monoclinic Ti9Ge2Te16 (space group Cm, No. 8), short dopant–dopant distance / r2SCAN (remark: doubtful: it includes the strain energy of another functional's geometry) / E_int of the pair (< 0 for attraction) 0.039 eV
rhombohedral Li17CoO18 (space group R3m, No. 160), dopants far apart / r²SCAN+rVV10 (remark: doubtful: the cells may differ in a second way, such as a distortion that only some of them made, so their differences needn't come from the stated change) / E_int of the pair (< 0 for attraction) -3.911 eV
monoclinic Pt6NbAl8 (space group Cm, No. 8), middle pair / BEEF-vdW (remark: doubtful: it includes the strain energy of another functional's geometry) / E_int of the pair (< 0 for attraction) -0.787 eV
triclinic Be13AsTe12 (space group P-1, No. 2), middle pair / HSE06+D3(BJ) (remark: doubtful: it includes the strain energy of another functional's geometry) / E_int of the pair (< 0 for attraction) -0.055 eV
monoclinic Mg2Nb16C9 (space group Cm, No. 8), dopants far apart / r2SCAN (remark: doubtful) / E_int of the pair (< 0 for attraction) -0.188 eV
Zn8BS9 (space group Cm), close pair / HSE06 (remark: doubtful: it includes the strain energy of another functional's geometry) / E_int of the pair (< 0 for attraction) -1.147 eV
trigonal Ta2Sn4Pt2PSe15 (space group P3m1, No. 156), dopants far apart / SevenNet-l3i5 (machine-learned potential) (remark: doubtful: it includes the strain energy of another functional's geometry) / E_int of the pair (< 0 for attraction) 0.644 eV
triclinic Ge2Si13As (space group P1, No. 1), short dopant–dopant distance / PBEsol / E_int of the pair (< 0 for attraction) 0.021 eV
rhombohedral Zr2Rh25 (space group R-3m, No. 166), dopants far apart / HSE06 (remark: doubtful: it includes the strain energy of another functional's geometry) / E_int of the pair (< 0 for attraction) 0.367 eV
orthorhombic AlZn5SeTe5 (space group Aem2, No. 39), middle pair / PBEsol (remark: doubtful) / E_int of the pair (< 0 for attraction) 0.065 eV
monoclinic Ga8BiSe7 (space group C2/m, No. 12), short dopant–dopant distance / PET-OMat-S+D3(BJ) (machine-learned potential) / E_int of the pair (< 0 for attraction) -0.272 eV
monoclinic WV2O5N (space group Cm, No. 8), middle pair / r2SCAN (remark: doubtful: the cells may differ in a second way, such as a distortion that only some of them made, so their differences needn't come from the stated change) / E_int of the pair (< 0 for attraction) 0.030 eV
monoclinic Ag4Cd2Sn2Te7Se (space group Cm, No. 8), dopants far apart / PET-OMAD-S+D3(BJ) (machine-learned potential) / E_int of the pair (< 0 for attraction) -0.015 eV
triclinic Mg7CoGe6O21 (space group P-1, No. 2), short dopant–dopant distance / r²SCAN+rVV10 (remark: doubtful: it includes the strain energy of another functional's geometry) / E_int of the pair (< 0 for attraction) -1.627 eV
triclinic Pt5Se7STe2 (space group P1, No. 1), middle pair / HSE06+D3(BJ) (remark: doubtful: it includes the strain energy of another functional's geometry) / E_int of the pair (< 0 for attraction) 0.007 eV
tetragonal Hf9In2Ga25 (space group I4/mmm, No. 139), dopants far apart / HSE03 (remark: doubtful: it includes the strain energy of another functional's geometry) / E_int of the pair (< 0 for attraction) 0.013 eV